Calculated properties

Compound & Space group & Method & Result \\
\hline
Pt$_3$Bi$_2$S$_2$ & I2$_1$3 & r²SCAN & plasma energy 3.02 eV; Fermi-surface rms average of v$_F$ 6.20 ×10⁵ m/s; electrical resistivity times electron MFP 36.0 ×10⁻¹⁶ Ω m² \\
La$_3$Ni$_4$As$_4$ & Immm & r²SCAN & plasma energy 2.31 eV; Fermi-surface rms average of v$_F$ 3.02 ×10⁵ m/s; electrical resistivity times electron MFP 29.4 ×10⁻¹⁶ Ω m²; smallest principal plasma frequency 1.24 eV; max. plasma freq. 2.71 eV; best-axis ρλ 21.0 ×10⁻¹⁶ Ω m² \\
ScPtGa & Pnma & r²SCAN & plasma energy 4.65 eV; Fermi-surface rms average of v$_F$ 5.73 ×10⁵ m/s; electrical resistivity times electron MFP 13.7 ×10⁻¹⁶ Ω m²; smallest principal plasma frequency 3.68 eV; max. plasma freq. 5.51 eV; best-axis ρλ 9.66 ×10⁻¹⁶ Ω m² \\
CaLaPt & Amm2 & r²SCAN & plasma energy 3.68 eV; Fermi-surface rms average of v$_F$ 4.55 ×10⁵ m/s; electrical resistivity times electron MFP 18.2 ×10⁻¹⁶ Ω m²; smallest principal plasma frequency 2.60 eV; max. plasma freq. 4.24 eV; best-axis ρλ 13.8 ×10⁻¹⁶ Ω m² \\
SrPd$_3$Ge$_2$ & Imma & r²SCAN & plasma energy 3.36 eV; Fermi-surface rms average of v$_F$ 4.39 ×10⁵ m/s; electrical resistivity times electron MFP 20.9 ×10⁻¹⁶ Ω m²; smallest principal plasma frequency 2.81 eV; max. plasma freq. 3.78 eV; best-axis ρλ 17.2 ×10⁻¹⁶ Ω m² \\
hexagonal Mn5Si3 & P63/mcm & r²SCAN & plasma energy 3.26 eV; Fermi-surface rms average of v$_F$ 3.87 ×10⁵ m/s; electrical resistivity times electron MFP 19.8 ×10⁻¹⁶ Ω m²; smallest principal plasma frequency 3.01 eV; max. plasma freq. 3.71 eV; best-axis ρλ 14.9 ×10⁻¹⁶ Ω m² \\
MoFePt6 & P4/mmm & r²SCAN & plasma energy 2.87 eV; Fermi-surface rms average of v$_F$ 2.43 ×10⁵ m/s; electrical resistivity times electron MFP 16.5 ×10⁻¹⁶ Ω m²; smallest principal plasma frequency 2.55 eV; max. plasma freq. 3.02 eV; best-axis ρλ 14.9 ×10⁻¹⁶ Ω m² \\
Ba$_4$MgIn$_3$ & P4/mmm & r²SCAN & plasma energy 2.72 eV; Fermi-surface rms average of v$_F$ 4.22 ×10⁵ m/s; electrical resistivity times electron MFP 32.6 ×10⁻¹⁶ Ω m²; smallest principal plasma frequency 2.65 eV; max. plasma freq. 2.85 eV; best-axis ρλ 32.0 ×10⁻¹⁶ Ω m² \\
Rh$_2$PdSn & P4/mmm & r²SCAN & plasma energy 5.03 eV; Fermi-surface rms average of v$_F$ 4.20 ×10⁵ m/s; electrical resistivity times electron MFP 8.73 ×10⁻¹⁶ Ω m²; smallest principal plasma frequency 4.69 eV; max. plasma freq. 5.65 eV; best-axis ρλ 7.54 ×10⁻¹⁶ Ω m² \\
Sr$_8$GaAl$_2$ & C2/m & r²SCAN & plasma energy 1.30 eV; Fermi-surface rms average of v$_F$ 3.00 ×10⁵ m/s; electrical resistivity times electron MFP 94.5 ×10⁻¹⁶ Ω m²; smallest principal plasma frequency 0.92 eV; max. plasma freq. 1.58 eV; best-axis ρλ 66.3 ×10⁻¹⁶ Ω m² \\
Y2RhSi2 & C2/m & r²SCAN & plasma energy 2.36 eV; Fermi-surface rms average of v$_F$ 3.27 ×10⁵ m/s; electrical resistivity times electron MFP 30.9 ×10⁻¹⁶ Ω m²; smallest principal plasma frequency 1.95 eV; max. plasma freq. 2.66 eV; best-axis ρλ 23.2 ×10⁻¹⁶ Ω m² \\
LaMgZn$_{11}$ & C2/m & r²SCAN & plasma energy 5.16 eV; Fermi-surface rms average of v$_F$ 8.81 ×10⁵ m/s; electrical resistivity times electron MFP 17.6 ×10⁻¹⁶ Ω m²; smallest principal plasma frequency 4.50 eV; max. plasma freq. 6.23 eV; best-axis ρλ 12.6 ×10⁻¹⁶ Ω m² \\
Ag$_3$Au$_8$Zn$_2$ & Cmmm & r²SCAN & plasma energy 6.30 eV; Fermi-surface rms average of v$_F$ 11.2 ×10⁵ m/s; electrical resistivity times electron MFP 14.6 ×10⁻¹⁶ Ω m²; smallest principal plasma frequency 5.52 eV; max. plasma freq. 6.94 eV; best-axis ρλ 12.7 ×10⁻¹⁶ Ω m² \\
HfPd$_7$Ga$_2$ & I4/mmm & r²SCAN & plasma energy 3.28 eV; Fermi-surface rms average of v$_F$ 4.18 ×10⁵ m/s; electrical resistivity times electron MFP 24.3 ×10⁻¹⁶ Ω m²; smallest principal plasma frequency 2.34 eV; max. plasma freq. 3.66 eV; best-axis ρλ 19.7 ×10⁻¹⁶ Ω m² \\
Y$_3$GeTe$_2$ & C2/m & r2SCAN+rVV10 & plasma energy 3.58 eV; Fermi-surface rms average of v$_F$ 6.46 ×10⁵ m/s; electrical resistivity times electron MFP 25.5 ×10⁻¹⁶ Ω m²; smallest principal plasma frequency 3.18 eV; max. plasma freq. 3.83 eV; best-axis ρλ 22.8 ×10⁻¹⁶ Ω m² \\
ZrCuAu$_2$ & Pmmn & r²SCAN & plasma energy 4.61 eV; Fermi-surface rms average of v$_F$ 5.56 ×10⁵ m/s; electrical resistivity times electron MFP 13.6 ×10⁻¹⁶ Ω m²; smallest principal plasma frequency 3.73 eV; max. plasma freq. 5.52 eV; best-axis ρλ 9.56 ×10⁻¹⁶ Ω m² \\
Ni$_2$RhIr$_2$ & P-3m1 & r²SCAN & plasma energy 6.56 eV; Fermi-surface rms average of v$_F$ 4.43 ×10⁵ m/s; electrical resistivity times electron MFP 5.94 ×10⁻¹⁶ Ω m²; smallest principal plasma frequency 4.90 eV; max. plasma freq. 7.25 eV; best-axis ρλ 5.07 ×10⁻¹⁶ Ω m² \\
CaPd$_2$As$_2$ & I4/mmm & r²SCAN & plasma energy 4.98 eV; Fermi-surface rms average of v$_F$ 7.13 ×10⁵ m/s; electrical resistivity times electron MFP 14.4 ×10⁻¹⁶ Ω m²; smallest principal plasma frequency 4.42 eV; max. plasma freq. 5.93 eV; best-axis ρλ 10.6 ×10⁻¹⁶ Ω m² \\
FePt$_2$Cu & R-3m & r²SCAN & plasma energy 6.88 eV; Fermi-surface rms average of v$_F$ 6.66 ×10⁵ m/s; electrical resistivity times electron MFP 7.66 ×10⁻¹⁶ Ω m²; smallest principal plasma frequency 5.08 eV; max. plasma freq. 7.63 eV; best-axis ρλ 6.24 ×10⁻¹⁶ Ω m² \\
TiV$_5$Ir$_2$ & P-4m2 & r²SCAN & plasma energy 3.79 eV; Fermi-surface rms average of v$_F$ 3.65 ×10⁵ m/s; electrical resistivity times electron MFP 13.3 ×10⁻¹⁶ Ω m²; smallest principal plasma frequency 3.68 eV; max. plasma freq. 4.02 eV; best-axis ρλ 11.9 ×10⁻¹⁶ Ω m² \\
Pd3ErS4 & Pm-3n, no. 223 & r²SCAN & plasma energy 2.51 eV; Fermi-surface rms average of v$_F$ 3.01 ×10⁵ m/s; electrical resistivity times electron MFP 27.7 ×10⁻¹⁶ Ω m² \\
La$_2$PdAgZn$_4$ & Amm2 & r²SCAN & plasma energy 3.61 eV; Fermi-surface rms average of v$_F$ 4.66 ×10⁵ m/s; electrical resistivity times electron MFP 18.9 ×10⁻¹⁶ Ω m²; smallest principal plasma frequency 3.03 eV; max. plasma freq. 4.09 eV; best-axis ρλ 15.4 ×10⁻¹⁶ Ω m² \\
Zr$_2$IrIn & P4/mmm & r²SCAN & plasma energy 3.50 eV; Fermi-surface rms average of v$_F$ 4.05 ×10⁵ m/s; electrical resistivity times electron MFP 18.0 ×10⁻¹⁶ Ω m²; smallest principal plasma frequency 2.31 eV; max. plasma freq. 3.97 eV; best-axis ρλ 14.2 ×10⁻¹⁶ Ω m² \\
NiAlON & P4/nmm & r²SCAN & plasma energy 1.37 eV; Fermi-surface rms average of v$_F$ 2.17 ×10⁵ m/s; electrical resistivity times electron MFP 65.3 ×10⁻¹⁶ Ω m²; smallest principal plasma frequency 0.72 eV; max. plasma freq. 1.60 eV; best-axis ρλ 48.2 ×10⁻¹⁶ Ω m² \\
Ca$_2$Mg$_6$Sn$_3$ & P-62m & r²SCAN & plasma energy 2.56 eV; Fermi-surface rms average of v$_F$ 4.98 ×10⁵ m/s; electrical resistivity times electron MFP 39.8 ×10⁻¹⁶ Ω m²; smallest principal plasma frequency 1.95 eV; max. plasma freq. 3.46 eV; best-axis ρλ 23.4 ×10⁻¹⁶ Ω m² \\
Rb6ScSe4 & P63mc & r2SCAN+rVV10 & plasma energy 0.88 eV; Fermi-surface rms average of v$_F$ 2.83 ×10⁵ m/s; electrical resistivity times electron MFP 200 ×10⁻¹⁶ Ω m²; smallest principal plasma frequency 0.15 eV; max. plasma freq. 1.51 eV; best-axis ρλ 70.1 ×10⁻¹⁶ Ω m² \\
TbRe$_2$SiC & Cmcm & r²SCAN & plasma energy 3.33 eV; Fermi-surface rms average of v$_F$ 3.92 ×10⁵ m/s; electrical resistivity times electron MFP 18.4 ×10⁻¹⁶ Ω m²; smallest principal plasma frequency 2.43 eV; max. plasma freq. 4.55 eV; best-axis ρλ 9.99 ×10⁻¹⁶ Ω m² \\
FeCo$_7$Ir$_2$ & P-1 & r²SCAN & plasma energy 4.51 eV; Fermi-surface rms average of v$_F$ 3.79 ×10⁵ m/s; electrical resistivity times electron MFP 11.2 ×10⁻¹⁶ Ω m²; smallest principal plasma frequency 3.97 eV; max. plasma freq. 5.20 eV; best-axis ρλ 9.31 ×10⁻¹⁶ Ω m² \\
Ti6MnBi2 & P-62m & r²SCAN & plasma energy 1.76 eV; Fermi-surface rms average of v$_F$ 1.92 ×10⁵ m/s; electrical resistivity times electron MFP 32.4 ×10⁻¹⁶ Ω m²; smallest principal plasma frequency 0.84 eV; max. plasma freq. 2.80 eV; best-axis ρλ 13.1 ×10⁻¹⁶ Ω m² \\
MgZrPd$_2$Cu$_2$Al$_2$ & P-4m2 & r²SCAN & plasma energy 4.48 eV; Fermi-surface rms average of v$_F$ 5.26 ×10⁵ m/s; electrical resistivity times electron MFP 14.1 ×10⁻¹⁶ Ω m²; smallest principal plasma frequency 4.37 eV; max. plasma freq. 4.53 eV; best-axis ρλ 13.9 ×10⁻¹⁶ Ω m² \\
LaAuIn$_4$ & Cmcm & r²SCAN & plasma energy 4.23 eV; Fermi-surface rms average of v$_F$ 6.74 ×10⁵ m/s; electrical resistivity times electron MFP 20.1 ×10⁻¹⁶ Ω m²; smallest principal plasma frequency 3.79 eV; max. plasma freq. 4.50 eV; best-axis ρλ 18.3 ×10⁻¹⁶ Ω m² \\
MgCu$_4$Zn & F-43m & r²SCAN & plasma energy 7.56 eV; Fermi-surface rms average of v$_F$ 9.05 ×10⁵ m/s; electrical resistivity times electron MFP 8.37 ×10⁻¹⁶ Ω m² \\